Simulation summary

1. bare molybdenum(110), reaction Ru(C6H6)(chd) → C12H13Ru* + H* (by C-H scission; Ru(C6H6)(chd) = (benzene)(1,3-cyclohexadiene)ruthenium), surface cell area 1.12 nm², p = 10 Pa: transition-state theory on r2SCAN+rVV10 (remark: this method missed its lab check on sticking probabilities; assumes that the H is carried off; crowded by its periodic images; the adsorbed molecule has a nearly broken bond) log10 of the net rate per site in s⁻¹, ignoring competing reactions (150 °C) -2.1, log10 of the net rate per site in s⁻¹, ignoring competing reactions (250 °C) 0.7, log10 of the net rate per site in s⁻¹, ignoring competing reactions (350 °C) 2.7, log10 of the net rate per site in s⁻¹, ignoring competing reactions (450 °C) 3.8
2. α-cristobalite SiO2(101) surface with 4.9 single silanol groups per nm², band of the bend of OH bonded to Ru and Si (one mode per cell) at the reacting site after the step O-H* + RuCp2 → O-Ru(C5H5)* + CpH, in-plane cell area of 1.6 nm²: rev-vdW-DF2 (remark: such values missed their lab check in r2SCAN+rVV10; the product may have lower forms) harmonic wavenumber 956 cm-1
3. W(CO)6 on an otherwise clean Ta(110) surface, molecular adsorption, coverage 0.81 nm⁻²: r2SCAN+rVV10 (remark: this method missed its lab check; at best metastable, as a reacted form is lower in r2SCAN+rVV10) adsorption energy (negative if bound) -8.72 eV
4. a-InGaZnO4 at a low density of 5.24 g/cm³, In atom (neighbours O at 2.09, 2.11, 2.12, 2.17 and 2.22 Å; nearest metal In at 3.11 Å; 2.29 Å from the defect) at an O vacancy (charge +1; the missing O was bonded to 2 In and 1 Ga; nearest metals Ga at 1.8 Å, In at 2.3 Å, In at 2.4 Å, Ga at 3.2 Å and In at 3.4 Å): r²SCAN (remark: not checked against measurements; a learned potential made the glass; this method's Ga and In couplings were 30 to 70% too small in two measured radicals; the isotropic part lacks core polarization; this form is never the stable one in HSE06) isotropic ¹¹⁵In hyperfine coupling 109 MHz, principal ¹¹⁵In hyperfine value (smallest in size) 102 MHz, principal ¹¹⁵In hyperfine value (middle in size) 103 MHz, principal ¹¹⁵In hyperfine value (largest in size) 122 MHz
5. amorphous Al2O3 with 7.2×10¹⁴ OH/cm², MoF6 adsorbed on a full inhibitor layer of ethanol (bound by EtOH + OH* → C2H5O* + H2O; 5.4 per nm²), A = 1.11 nm² per cell: r2SCAN+rVV10 (remark: one patch of a glass that a learned potential made; the adsorbed precursor has a lower state, perhaps behind a barrier; the slab has a lower form) shortest distance from the molecule's F to the surface's H 1.66 Å, shortest distance from the molecule's Mo to an inhibitor's O 2.11 Å, height of the precursor's Mo above the undisturbed layer's top heavy atom -1.6 Å, net Bader charge of the adsorbed molecule -0.35 e
6. amorphous Na2Si2O5, reaction Si-O + H2O → Si-OH + H-O of one molecule with one Si-O bond, at the bond with the lowest transition state found: PBE0-D3(BJ) on r2SCAN+rVV10 geometries (remark: barely checked against measurements; a learned potential made the glass; probably about 0.2 eV too low, to judge by coupled cluster on molecules; the search is unsure in glasses with a metal; the attacked bond doesn't fully break; includes the molecule's move from another atom, where it may react more easily) activation barrier (from the molecule's lowest state beside the bond) 0.72 eV
7. fcc Ag, F_i migration, path: the lowest for long-range travel: PBEsol (remark: this method missed its lab check) lowest principal value of the saddle's elastic dipole less the ground state's orientation average (positive if it expands the crystal) -3.1 eV, middle principal value of the saddle's elastic dipole less the ground state's orientation average (positive if it expands the crystal) 3.8 eV, highest principal value of the saddle's elastic dipole less the ground state's orientation average (positive if it expands the crystal) 3.8 eV
8. intermetallic RuAl [Pm-3m], vacancy-mediated migration of Ni, on the Ru sublattice, in a pair with one Ru vacancy: RPBE on r2SCAN geometries (remark: the same calculation in r2SCAN missed its lab check) activation energy of diffusion at a fixed vacancy concentration 2.08 eV
9. gas-phase reaction Mo(CO)5(SMe2) → Mo(CO)4(SMe2) + CO: r2SCAN-D4//PBE0-D3(BJ) (remark: this method missed its lab check) bond dissociation enthalpy at 298 K 161.5 kJ/mol
10. reaction SiN(C(CH3)(NCH3))(CH3)* → Me-amd* + Si* on Si-terminated MnP-type RhSi(011) (axes b < a < c), Me-amd: N,N'-dimethylacetamidinate: RPBE//rev-vdW-DF2 activation barrier from the adsorbed reactant 1.05 eV
11. the aqueous reaction H2O + GeH(GeH3)2(SiH3) → GeH4 + GeH(OH)(GeH3)(SiH3), undissociated molecules at 1 mol/L in pure water, no explicit solvent: PBE0-D3(BJ)/SMD//B3LYP-D4 (remark: checked against only a few measurements) Gibbs energy of reaction at 25 °C 29.8 kJ/mol
12. zinc-blende BP [F-43m], interstitial H, charge +1, no free-carrier scattering, 1e20 defects/cm³: r2SCAN + T-matrix and Boltzmann transport (remark: this method missed its lab check on dopants that give free carriers; rough, as an atom is too loosely held to be harmonic; its structure depends on the supercell's size) lattice thermal conductivity at 300 K (free paths limited by boundaries to 20 nm) 29.2 W/(m K), lattice thermal conductivity at 300 K (free paths limited by boundaries to 100 nm) 69.6 W/(m K), lattice thermal conductivity at 300 K (free paths limited by boundaries to 1000 nm) 123 W/(m K)
13. Ta/Cu(111) (single adatom, B step, triangular microfacet): r2SCAN+rVV10 (remark: this method missed its lab check on metal adatoms; functionals disagree on its spin; one such structure, met by chance) adsorption energy from the free atom, once it has entered or rearranged the surface -6.169 eV
14. silicon–carbon bond rupture by F⁻ together with NH4⁺ in water for the SiF3–CH3 cluster representing a low-k organosilicate, 3 more waters included explicitly, 1 mol dm⁻³ etchant with its components already associated, proceeds associatively: ωB97M-V/SMD//B3LYP-D4 (remark: this method missed its lab check) Gibbs energy barrier at 25 °C (largest rise from the reactants or any minimum reached first) 127.7 kJ/mol, log10 of the Eyring rate per bond in s⁻¹ (25 °C, 1 mol/L of preassociated etchant) -9.6
15. Ge(100)-(2×1), with one H on each dimer atom, SiH3Cl adsorbed, 1.28 nm² cell: r2SCAN+rVV10 shortest distance from the molecule's Si to the surface's H 2.75 Å
16. gas-phase Ru(C2H4)(CO) fragmentation yielding Ru(CO) and C2H4: B2GP-PLYP-D3(BJ)//ωB97X-D3(BJ) (remark: not checked against measurements; a ground state's spin is unsure) bond dissociation energy at 0 K 1.72 eV